Calculated properties

Within RPBE ΔSCF on r²SCAN+rVV10 geometries, an O atom (bonded to N, and to Mo of the surface) of intact adsorbed N2O on adsorbate-free Mo (110) facet (coverage = 0.89/nm2) (remark: not checked against measurements; at best metastable, as a reacted form is lower) is found to have a core-level O 1s binding-energy shift (relative to O bonded to N in gaseous N2O, after adding the adsorbate-free surface's work function) of -6.50 eV.

An O atom (in CH3Cl2HfO; bonded to C and Hf; accepting an H bond from O) of the adsorbed product of the step O-HfCl3* + MeOH → O-HfCl2(OMe)* + HCl (earlier: HfCl4 binds at O-H and loses Cl as HCl) on (101) surface of α-cristobalite SiO₂ with a single-silanol density of 4.9 nm⁻² (coverage = 0.61/nm2) was studied in HSE06 ΔSCF on r²SCAN+rVV10 geometries (remark: not checked against measurements; the product may have lower forms), where its core-level O 1s binding-energy shift (relative to O bonded to H and C in gaseous MeOH) equals -1.69 eV.

Within r²SCAN ΔSCF on HSE06 geometries, an O atom (bonded to 3 Al at 1.78 to 1.86 Å; 5.3 Å from the defect's centre; 3.4 Å into the amorphous Al2O3 from the interface at the Ga face (0001) of Al0.25Ga0.75N) at an O vacancy (charge 0; 4.8 Å into the amorphous Al2O3 from the interface at the Ga face (0001) of Al0.25Ga0.75N) in a stack of Al2O3 on Al0.25Ga0.75N(0001) (remark: atoms' shifts narrowly missed their lab check; one small model of the interface; the glass has partly ordered; atoms move off their sites) is found to have a core-level O 1s binding-energy shift (relative to the same atom without the defect) of 0.16 eV.

Within r²SCAN ΔSCF, V_O-Hᵢ in anatase (TiO₂) (charge +1, atom: O with 3 Ti at 1.85 to 2.01 Å, 3.8 Å from the defect) (remark: such values missed their lab check; the H fills the vacancy) is found to have a core-level O 1s binding-energy shift (relative to the perfect crystal) of 0.31 eV, an initial-state part of the O 1s shift (relative to the perfect crystal) of 0.31 eV and a final-state (screening) part of the O 1s shift (relative to the perfect crystal) of 0.00 eV.

Within LAK ΔSCF on r²SCAN geometries, an O atom (neighbours In at 2.01 Å (which has 5 O), In at 2.08 Å (6 O), In at 2.16 Å (5 O); 2.69 Å from the defect) at an O vacancy (charge +2; the missing O was bonded to 2 In and 2 Zn; nearest metals Zn at 2.2 Å, In at 2.4 Å, In at 2.5 Å, Zn at 2.7 Å and Ga at 3.4 Å) in non-crystalline In–Ga–Zn oxide with [In]:[Ga]:[Zn] = 3:1:1 (remark: not checked against measurements; a learned potential made the glass; without the cell's charged background, about 0.2 eV higher per unit of positive charge) is found to have a core-level O 1s binding-energy shift (relative to its element's mean in the defect-free film) of -0.15 eV.

Within r²SCAN ΔSCF, an O atom (neighbours Zn at 1.94 Å (which has 5 O), Ga at 2.00 Å (5 O), Zn at 2.05 Å (4 O), In at 2.11 Å (6 O); 2.43 Å from the defect) at interstitial H (charge -1; as H on metal; nearest metals Zn at 1.7 Å, Ga at 1.9 Å, In at 3.0 Å, In at 3.3 Å and Zn at 3.4 Å) in am-InGaZnO₄ (remark: not checked against measurements; a learned potential made the glass; usually not the lowest form at this charge; without the cell's charged background, about 0.2 eV higher per unit of positive charge) is found to have a core-level O 1s binding-energy shift (relative to its element's mean in the defect-free film) of -0.52 eV.

An O atom (neighbours Ga at 1.80 Å (which has 4 O), Ga at 1.87 Å (4 O), Ga at 1.93 Å (4 O); 2.11 Å from the defect) at an O vacancy holding one H (charge -1; as H on metal; the missing O was bonded to 3 Ga; nearest metals Ga at 1.6 Å, Ga at 1.9 Å, Ga at 2.4 Å, Ga at 3.2 Å and Ga at 3.5 Å) in am-Ga₂O₃ was studied in HSE06 ΔSCF on r²SCAN geometries (remark: not checked against measurements; a learned potential made the glass; metals trap two of the electrons, and in HSE06 such forms are almost never as stable as charge +1; without the cell's charged background, about 0.2 eV higher per unit of positive charge), where its core-level O 1s binding-energy shift (relative to its element's mean in the defect-free film) equals 0.10 eV.

An O atom (bonded to 3 Hf at 1.97 to 2.27 Å; 3.6 Å into the amorphous HfO2 from the SiO2/HfO2 interface nearest the channel's lower face) in a stack of HfO₂/SiO₂/(001) Si heterostructure was studied in PBEsol ΔSCF on HSE06 geometries (remark: atoms' shifts narrowly missed their lab check; one small model of the interface; a final state kept from drawing electrons into an empty level; includes this model's interface dipole), where its core-level O 1s binding-energy shift (relative to the mean line inside the amorphous SiO2 on the channel's upper face) equals -1.29 eV, its initial-state part of the O 1s shift (relative to the mean line inside the amorphous SiO2 on the channel's upper face) equals 0.01 eV and its final-state (screening) part of the O 1s shift (relative to the mean line inside the amorphous SiO2 on the channel's upper face) equals -1.30 eV.

Within PBEsol ΔSCF on HSE06 geometries, an O atom (bonded to 2 Al at 1.87 to 1.92 Å and 2 Hf at 2.17 to 2.21 Å; 0.4 Å into the orthorhombic HfO2 from the interface) in a stack of orthorhombic HfO2(100) on amorphous Al2O3 (remark: atoms' shifts narrowly missed their lab check; one small model of the interface) is found to have a core-level O 1s binding-energy shift (relative to the mean line inside the orthorhombic HfO2) of 0.58 eV, an initial-state part of the O 1s shift (relative to the mean line inside the orthorhombic HfO2) of 0.10 eV and a final-state (screening) part of the O 1s shift (relative to the mean line inside the orthorhombic HfO2) of 0.48 eV.

An O atom (of a hydroxyl; neighbours Ga at 1.91 Å (which has 5 O), In at 2.16 Å (6 O); H at 0.979 Å; 0.98 Å from the defect) at interstitial H (charge +1; as a hydroxyl; nearest metals Ga at 2.4 Å, Ga at 2.7 Å, In at 2.7 Å, Zn at 2.8 Å and Ga at 2.9 Å) in non-crystalline In–Ga–Zn oxide with [In]:[Ga]:[Zn] = 2:3:1 was studied in r²SCAN ΔSCF (remark: a learned potential made the glass; without the cell's charged background, about 0.2 eV higher per unit of positive charge), where its core-level O 1s binding-energy shift (relative to its element's mean in the defect-free film) equals 1.30 eV.

Within r²SCAN ΔSCF, O on N's site next to Zn on Ga's site in wurtzite GaN (P63mc) (charge 0, atom: O with 3 Ga at 1.96 to 1.98 Å and 1 Zn at 2.19 Å, part of the defect) (remark: such values missed their lab check) is found to have a core-level O 1s binding-energy shift (relative to O on N's site at charge +1) of -0.74 eV, an initial-state part of the O 1s shift (relative to O on N's site at charge +1) of -0.82 eV and a final-state (screening) part of the O 1s shift (relative to O on N's site at charge +1) of 0.08 eV.

Within HSE06 ΔSCF, an O atom (bonded to 4 In at 2.19 to 2.26 Å; 5.6 Å into the amorphous In2O3 from the interface) in a stack of amorphous HfO₂ on an amorphous In₂O₃ substrate (remark: atoms' shifts narrowly missed their lab check; one small model of the interface) is found to have a core-level O 1s binding-energy shift (relative to the mean line inside the amorphous In2O3) of -0.41 eV.

An O atom (of a hydroxyl; neighbours Ga at 2.05 Å (which has 5 O), Zn at 2.12 Å (5 O), In at 2.22 Å (5 O); H at 0.984 Å; 0.98 Å from the defect) at interstitial H (charge +1; as a hydroxyl; nearest metals Zn at 2.6 Å, Ga at 2.7 Å, Zn at 2.8 Å, Zn at 2.8 Å and In at 2.9 Å) in amorphous In-Ga-Zn oxide (In:Ga:Zn = 5:1:6) was studied in LAK ΔSCF on r²SCAN geometries (remark: a learned potential made the glass; without the cell's charged background, about 0.2 eV higher per unit of positive charge), where its core-level O 1s binding-energy shift (relative to its element's mean in the defect-free film) equals 2.22 eV.

An O atom (neighbours Ga at 1.82 Å (which has 4 O), Zn at 1.94 Å (4 O), Zn at 2.08 Å (5 O)) in amorphous In-Ga-Zn oxide (In:Ga:Zn = 1:1:4) (defect-free, quenched sample 1) was studied in r²SCAN ΔSCF (remark: not checked against measurements; a learned potential made the glass), where its core-level O 1s binding-energy shift (relative to its element's mean in the defect-free film) equals -0.18 eV.

Within r²SCAN ΔSCF on r²SCAN+rVV10 geometries, an O atom (in C4CrO4; bonded to C; O-C 1.17 Å) of reacted Cr(CO)6 (split into C4CrO4 (on Ir) and 2 × CO (on Ir)) on adsorbate-free Ir (111) facet (coverage = 0.98/nm2) (remark: not checked against measurements; other products may be lower) is found to have a core-level O 1s binding-energy shift (relative to O bonded to C in gaseous Cr(CO)6, after adding the adsorbate-free surface's work function) of -3.59 eV, an initial-state part of the O 1s shift (relative to O bonded to C in gaseous Cr(CO)6, after adding the adsorbate-free surface's work function) of -0.83 eV and a final-state (screening) part of the O 1s shift (relative to O bonded to C in gaseous Cr(CO)6, after adding the adsorbate-free surface's work function) of -2.76 eV.

F_O-V_O in corundum (Al₂O₃) (charge -1, atom: O with 3 Al at 1.79 to 1.85 Å, 2.6 Å from the defect) was studied in HSE06 ΔSCF on r²SCAN geometries (remark: such values missed their lab check), where its core-level O 1s binding-energy shift (relative to the perfect crystal) equals -1.13 eV.

Within PBEsol ΔSCF on r²SCAN geometries, Ga_In-Fᵢ in cubic In₂O₃ (charge -1, on the In site with 6 O at 2.18 Å, atom: O with 1 Ga at 1.92 Å, 3 In at 2.18 to 2.37 Å and 1 F at 2.47 Å, 1.9 Å from the defect) (remark: such values missed their lab check) is found to have a core-level O 1s binding-energy shift (relative to the perfect crystal) of -0.71 eV.

An O atom (neighbours Ga at 1.85 Å (which has 4 O), Ga at 1.86 Å (4 O), In at 2.30 Å (6 O); 2.38 Å from the defect) at an O vacancy (charge 0; the missing O was bonded to 1 In and 3 Ga; nearest metals Ga at 1.4 Å, Ga at 1.5 Å, Ga at 2.4 Å, In at 2.4 Å and Ga at 3.2 Å) in amorphous In-Ga-Zn oxide (In:Ga:Zn = 1:3:2) was studied in r²SCAN ΔSCF (remark: not checked against measurements; a learned potential made the glass), where its core-level O 1s binding-energy shift (relative to its element's mean in the defect-free film) equals 0.63 eV.

Hᵢ-Oᵢ in monoclinic ordered Hf₀.₅Zr₀.₅O₂ (Pc) (polar orthorhombic phase, Hf and Zr in alternate (001) planes, charge +1, on the O site with 2 Zr at 2.04 to 2.16 Å and 1 Hf at 2.13 Å, atom: O with 1 O at 1.45 Å, 2 Hf at 2.10 to 2.74 Å and 2 Zr at 2.18 to 2.75 Å, bonded to the defect's own O) was studied in r²SCAN ΔSCF (remark: such values missed their lab check), where its core-level O 1s binding-energy shift (relative to the same site in the perfect crystal) equals 2.65 eV, its core-level O 1s binding-energy shift (relative to the mean over O's sites in the perfect crystal) equals 2.43 eV, its initial-state part of the O 1s shift (relative to the same site in the perfect crystal) equals 2.43 eV and its final-state (screening) part of the O 1s shift (relative to the same site in the perfect crystal) equals 0.22 eV.

An O atom (neighbours Zn at 1.98 Å (which has 4 O), In at 2.15 Å (6 O), In at 2.20 Å (6 O); 2.67 Å from the defect) at interstitial H (charge -1; as H on metal; nearest metals Zn at 1.7 Å, In at 1.8 Å, Zn at 2.6 Å, Zn at 3.1 Å and Ga at 3.2 Å) in non-crystalline In–Ga–Zn oxide with [In]:[Ga]:[Zn] = 5:1:3 was studied in LAK ΔSCF on r²SCAN geometries (remark: not checked against measurements; a learned potential made the glass; usually not the lowest form at this charge; without the cell's charged background, about 0.2 eV higher per unit of positive charge), where its core-level O 1s binding-energy shift (relative to its element's mean in the defect-free film) equals -0.69 eV.

An O atom (bonded to 2 Si at 1.59 to 1.79 Å with an angle of 134°; 2.3 Å from the defect's centre; 4.1 Å into the amorphous SiO2 from the interface) at interstitial H (charge -1; 5.2 Å into the amorphous SiO2 from the interface) in a stack of m-HfO₂(001)/a-SiO₂ heterostructure was studied in PBEsol ΔSCF on HSE06 geometries (remark: atoms' shifts narrowly missed their lab check; one small model of the interface; includes this model's interface dipole), where its core-level O 1s binding-energy shift (relative to the mean line inside the monoclinic HfO2 without the defect) equals -0.61 eV, its initial-state part of the O 1s shift (relative to the mean line inside the monoclinic HfO2 without the defect) equals -1.92 eV and its final-state (screening) part of the O 1s shift (relative to the mean line inside the monoclinic HfO2 without the defect) equals 1.31 eV.

Within PBEsol ΔSCF on HSE06 geometries, an O atom (bonded to 3 Hf at 2.04 to 2.12 Å; 2.7 Å from the defect's centre; 5.1 Å into the amorphous HfO2 from the interface) at an O vacancy (charge +2; 4.2 Å into the amorphous HfO2 from the interface) in a stack of Si(001) with an overlayer of HfO₂ (remark: atoms' shifts narrowly missed their lab check; one small model of the interface; includes a wider rearrangement of the stack; atoms move off their sites; the defect has rebonded away from its first site; not converged with the cell's size) is found to have a core-level O 1s binding-energy shift (relative to the same atom without the defect) of 0.37 eV, an initial-state part of the O 1s shift (relative to the same atom without the defect) of 0.41 eV and a final-state (screening) part of the O 1s shift (relative to the same atom without the defect) of -0.04 eV.

Within PBEsol ΔSCF on r²SCAN geometries, interstitial H in monoclinic HfO2 (P21/c) (charge +1, atom: O with 1 H at 0.98 Å and 3 Hf at 2.18 to 2.28 Å, 1.0 Å from the defect) (remark: such values missed their lab check; r2SCAN's shift here is over 25% off that measured for like bonds) is found to have a core-level O 1s binding-energy shift (relative to the same site in the perfect crystal) of 2.35 eV and a core-level O 1s binding-energy shift (relative to the mean over O's sites in the perfect crystal) of 2.11 eV.

Hᵢ-Hᵢ in zircon (ZrSiO₄) (charge 0, atom: O with 1 Si at 1.63 Å and 2 Zr at 2.16 to 2.25 Å, 2.2 Å from the defect) was studied in HSE06 ΔSCF on r²SCAN geometries (remark: such values missed their lab check), where its core-level O 1s binding-energy shift (relative to the perfect crystal) equals 0.14 eV.